Calculated properties

DFT (r2SCAN) gives stannite SnCdAg₂S₄ a lowest optical phonon at the zone centre (negative if imaginary) of 35.60 cm⁻¹, a mean lattice thermal conductivity at 300 K of 0.948 W/(m K), a lattice thermal conductivity across the c axis at 300 K of 1.063 W/(m K), a lattice thermal conductivity along the c axis at 300 K of 0.716 W/(m K) and a mean lattice thermal conductivity at 300 K with a single isotope of each element of 0.952 W/(m K). MACE-MPA-0 (machine-learned potential) gives tetragonal NiRuY₂ in No. 123 a lowest optical phonon at the zone centre (negative if imaginary) of 83.52 cm⁻¹. r2SCAN+D3(BJ) predicts that triclinic TaCsOBrCl₃ in No. 1 has a lowest optical phonon at the zone centre (negative if imaginary) of 37.27 cm⁻¹. PET-OMat-S (machine-learned potential) predicts that In5Ga2P5As2 in R3m (at 3 GPa) has a lowest optical phonon at the zone centre (negative if imaginary) of 28.36 cm⁻¹. SOGGA gives cubic Pd₇Sb in No. 225 a lowest optical phonon at the zone centre (negative if imaginary) of 58.72 cm⁻¹. r2SCAN+D3(BJ)-ATM gives tetragonal Au₂BaO₄ in No. 88 a lowest optical phonon at the zone centre (negative if imaginary) of 89.04 cm⁻¹, a mean electronic relative permittivity of 5.843 and a long-wavelength refractive index (mean over directions) of 2.417. DFT (r2SCAN) gives rhombohedral AlIn₃Sb₂As₂ in No. 160 ((0001) biaxial strain, ε = -2.4%) a lowest optical phonon at the zone centre (negative if imaginary) of 28.42 cm⁻¹. DFT (PBEsol) gives ScAgZnAl in F-43m (+3% biaxial strain in the (001) plane, other dimensions held) a lowest optical phonon at the zone centre (negative if imaginary) of 106.5 cm⁻¹.